Calculated properties

Within transition-state theory on rev-vdW-DF2//r2SCAN+rVV10, the reaction O-H* + HfCl4 → O-HfCl3* + HCl at a full inhibitor layer of butylphosphonic acid (bound by BuPO3H2 + OH* → PC4H10O3* + H2O; 0.7 per nm²) on methylated amorphous SiO2 (a model of SiOCH), with 2.8 Si-CH3 and 1.4 OH per nm² (1.45 nm² cell, gas at 10 Pa) (remark: not checked against measurements; one patch of a glass that a learned potential made; the slab may have a lower form; with estimated vibrations) is found to have a log10(r_net / s⁻¹) per site at 150 °C, competing reactions neglected of -7.1, a log10(r_net / s⁻¹) per site at 250 °C, competing reactions neglected of -3.4 and a log10(r_net / s⁻¹) per site at 350 °C, competing reactions neglected of -2.3.